DFT results

Task: estimate the r2SCAN+rVV10 result for a single W adatom on two layers of pseudomorphic Pt on Ru(0001) (remark: the added element's arrangement is assumed).
Answer: energy in the hcp hollow less that in the fcc hollow 0.115 eV